Calculated properties

[hybrid DFT (HSE06)] tetragonal ZrCo₂Si₂ [I4/mmm]: density of states N(E) averaged over approximately EF ± 0.2 eV = 0.294 states/eV per atom
[DFT-PBEsol] TiMo [Fd-3m]: density of states N(E) averaged over approximately EF ± 0.2 eV = 1.539 states/eV per atom, average Fermi velocity = 3.928 10⁵ m/s, ħω_p (directional average) = 6.950 eV, direction-averaged ρλ = 4.553 10⁻¹⁶ Ω m²
[hybrid DFT (HSE06)] tetragonal RhPt [P4/nmm]: density of states N(E) averaged over approximately EF ± 0.2 eV = 0.867 states/eV per atom, average Fermi velocity = 6.232 10⁵ m/s
[r2SCAN+rVV10] tetragonal HfZrCu [P4/mmm], lattice fixed to that of HfTiCu: density of states N(E) averaged over approximately EF ± 0.2 eV = 0.460 states/eV per atom
[DFT (r2SCAN)] tetragonal YNi₂Al [P4/mmm], lattice fixed to that of ScNi₂Al: density of states N(E) averaged over approximately EF ± 0.2 eV = 0.542 states/eV per atom, average Fermi velocity = 5.179 10⁵ m/s, ħω_p (directional average) = 6.022 eV, free-carrier plasma energy in the ab plane = 5.856 eV, c-axis unscreened plasma energy = 6.342 eV, direction-averaged ρλ = 8.354 10⁻¹⁶ Ω m²
[hybrid DFT (HSE06)] tetragonal Mn₂AlGe [I4mm] (remark: doubtful: the cells may be in different spin or electronic states, so their differences needn't come from the stated change): density of states N(E) averaged over approximately EF ± 0.2 eV = 0.242 states/eV per atom, average Fermi velocity = 3.674 10⁵ m/s
[DFT (r2SCAN)] orthorhombic ZrAu [Pmma]: density of states N(E) averaged over approximately EF ± 0.2 eV = 0.884 states/eV per atom, average Fermi velocity = 3.880 10⁵ m/s, ħω_p (directional average) = 5.098 eV, direction-averaged ρλ = 9.903 10⁻¹⁶ Ω m²
[hybrid DFT (HSE06)] orthorhombic Nb₂PdSi₂ [Immm], ε = +1.5% along [100], all other strain components zero: density of states N(E) averaged over approximately EF ± 0.2 eV = 0.222 states/eV per atom, strain energy = 3.499 meV atom⁻¹, axial stress under uniaxial loading (tensile positive) = 4.887 GPa
[DFT (r2SCAN)] tetragonal ScRu₂GeP [I4mm]: density of states N(E) averaged over approximately EF ± 0.2 eV = 0.333 states/eV per atom
[BLYP] tetragonal CaCrMnP₂ [I4̄m2], +3% (100) biaxial strain, out-of-plane dimension fixed: density of states N(E) averaged over approximately EF ± 0.2 eV = 0.633 states/eV per atom, near-EF spin polarization = -24.02 %, highest spin moment of any atom = 1.638 μ_B
[DFT (r2SCAN)] tetragonal Ta₃W₃N₄ [P4mm]: density of states N(E) averaged over approximately EF ± 0.2 eV = 0.268 states/eV per atom
[DFT (r2SCAN)] tetragonal NbRh₃In₂ [P4/mmm]: density of states N(E) averaged over approximately EF ± 0.2 eV = 0.526 states/eV per atom
[DFT (r2SCAN)] cubic AuZn [P2₁3] (remark: doubtful: the k-mesh, or the interpolation on it, may be too coarse): density of states N(E) averaged over approximately EF ± 0.2 eV = 0.231 states/eV per atom
[hybrid DFT (HSE06)] orthorhombic Ru₂AlNi [Pmm2]: density of states N(E) averaged over approximately EF ± 0.2 eV = 0.385 states/eV per atom, average Fermi velocity = 5.093 10⁵ m/s
[hybrid DFT (HSE06)] cubic Ti₃Sn [Pm3̄m], uniaxial strain ε = -0.5% along [111]: density of states N(E) averaged over approximately EF ± 0.2 eV = 0.836 states/eV per atom, strain energy = 0.336 meV atom⁻¹, axial stress under uniaxial loading (tensile positive) = -1.251 GPa
[hybrid DFT (HSE06)] orthorhombic RuB₂ (ruthenium diboride) [Pmmn]: density of states N(E) averaged over approximately EF ± 0.2 eV = 0.119 states/eV per atom
[DFT-PBEsol] tetragonal TiRhAg₂ [I4/mmm]: density of states N(E) averaged over approximately EF ± 0.2 eV = 0.419 states/eV per atom, average Fermi velocity = 4.011 10⁵ m/s, Voigt–Reuss–Hill shear modulus = 65.59 GPa, E_Hill = 174.5 GPa, elastic tensor component C11 = 237.8 GPa, elastic tensor component C12 = 188.4 GPa
[DFT (r2SCAN)] rhombohedral Hf₂WAl₃ [R3̄m], uniaxial strain ε = +3% along [0001]: density of states N(E) averaged over approximately EF ± 0.2 eV = 0.579 states/eV per atom, strain energy = 11.11 meV atom⁻¹, axial stress under uniaxial loading (tensile positive) = 6.849 GPa
[hybrid DFT (HSE06)] PbGe7 [R3]: density of states N(E) averaged over approximately EF ± 0.2 eV = 0.191 states/eV per atom
[rSCAN] gamma-TiAl [P4/mmm]: density of states N(E) averaged over approximately EF ± 0.2 eV = 0.791 states/eV per atom, average Fermi velocity = 4.092 10⁵ m/s
[LDA+SOC] trigonal SrLaIr [P3m1]: density of states N(E) averaged over approximately EF ± 0.2 eV = 0.509 states/eV per atom
[PBEsol+SOC] V2NiPd5 [I4/mmm]: density of states N(E) averaged over approximately EF ± 0.2 eV = 1.201 states/eV per atom, highest spin moment of any atom = 1.322 μ_B, largest single-atom μ_orb (magnitude) = 0.023 μ_B
[DFT (LDA)] tetragonal V₂NiSi₂ [P4/mbm]: density of states N(E) averaged over approximately EF ± 0.2 eV = 0.827 states/eV per atom
[AM05] tetragonal MoNi₄ [I4/m]: density of states N(E) averaged over approximately EF ± 0.2 eV = 1.040 states/eV per atom
[HSE12+SOC] trigonal TaNb₃C₂Sb₂ [P3m1]: density of states N(E) averaged over approximately EF ± 0.2 eV = 0.324 states/eV per atom
[r2SCAN+rVV10] Zr2CoGe [P21/m]: density of states N(E) averaged over approximately EF ± 0.2 eV = 0.896 states/eV per atom
[AM05] monoclinic NiTi, +3.6% [100]/[010] shear strain: density of states N(E) averaged over approximately EF ± 0.2 eV = 0.764 states/eV per atom, average Fermi velocity = 1.919 10⁵ m/s, strain energy = 4.958 meV atom⁻¹, shear stress = 3.303 GPa
[hybrid DFT (HSE06)] monoclinic ordered SnTe₀.₇₅Se₀.₂₅ [C2]: density of states N(E) averaged over approximately EF ± 0.2 eV = 0.160 states/eV per atom
[DFT-PBEsol] tetragonal MgPt₂In [I4/mmm], (001) in-plane biaxial strain of +3%: density of states N(E) averaged over approximately EF ± 0.2 eV = 0.444 states/eV per atom, average Fermi velocity = 6.700 10⁵ m/s, strain energy = 14.31 meV atom⁻¹, average in-plane stress (tensile positive) = 3.024 GPa
[DFT (r2SCAN)] tetragonal Pd₇In [I4/mmm]: density of states N(E) averaged over approximately EF ± 0.2 eV = 1.166 states/eV per atom
[rev-vdW-DF2] SrAg2GaIn [Imm2]: density of states N(E) averaged over approximately EF ± 0.2 eV = 0.501 states/eV per atom
[DFT-PBEsol] rhombohedral ordered Be₂Ge₀.₅Sn₀.₅ [R3̄m]: density of states N(E) averaged over approximately EF ± 0.2 eV = 0.155 states/eV per atom, Voigt–Reuss–Hill shear modulus = 17.91 GPa, E_Hill = 50.23 GPa, elastic tensor component C11 = 128.7 GPa, elastic tensor component C12 = 53.24 GPa, elastic tensor component C13 = 70.28 GPa